| Formula | Space group | System | Method | Remark | Result |
|---|---|---|---|---|---|
| Al6As5Sb | P-4m2 | - | r2SCAN+D3(BJ)-ATM | doubtful | hole mass (harmonic mean over directions) 0.303 m_e |
| PdPtSi2 | Pmn21 | - | GGA-PBEsol | - | elastic Debye temperature 371.3 K |
| Mo2Si3C5 | R3m | +2% biaxial strain in the (0001) plane, other dimensions held | HISS | - | density of states within about 0.2 eV of the Fermi level 0.274 states/eV per atom; energy relative to the unstrained cell 15.73 meV/atom; mean in-plane stress, positive in tension 11.02 GPa |
| Rb2HgZnF6 | Fm-3m | - | BEEF-vdW | - | formation energy -2.38 eV per atom |
| La6BiS12 | R-3 | - | HISS | - | volume 27.4 Å³ per atom |
| LiPtIn2 | Fm-3m | - | HSE | - | lowest optical phonon at the zone centre (negative if imaginary) 111.6 cm⁻¹ |
| In3BN4 | P-43m | - | GFN1-xTB (tight binding) | - | bulk modulus 107 GPa |
| Ba4Sr2Se3Te3 | P-1 | - | HSE | - | computed band gap 2.45 eV |
| Na2MgSiSe4 | I-42m | - | MACE-MPA-0 (machine-learned potential) | without LO-TO splitting | highest zone-center phonon frequency 394 cm⁻¹ |
| LuInNb2O8 | Cm | - | HSE06+BSE | doubtful | binding energy of the lowest direct exciton 1.088 eV; energy of the lowest bright exciton 4.637 eV; refractive index at 589 nm with excitons 2.135 |
| RhCu5 | R32 | - | r²SCAN | - | lattice constant a 4.437 Å; lattice constant c 12.63 Å; density 9.732 g/cm³; mean distance to the nearest neighbour 2.553 Å |
| VMo3S2Se6 | P3m1 | - | GGA-PBEsol | - | density of states within about 0.4 eV of the Fermi level 0.174 states/eV per atom; spin polarisation near the Fermi level -6.79 %; largest spin moment on one atom 0.708 μB |
| Ag8Al | I4/mmm | ε_biax = -3% in the (110) plane | r²SCAN | - | volume 16.7 Å³ per atom |
| Y2ZrP3 | I4/mmm | - | GGA-PBEsol | - | bulk modulus 108 GPa |
| Nb5MoSn2 | P-4m2 | - | r²SCAN | - | density of states within about 0.2 eV of the Fermi level 1.067 states/eV per atom |
| Cd5Hg2S6Se | Imm2 | +1% [100] uniaxial strain | r²SCAN | - | volume 26.1 Å³ per atom |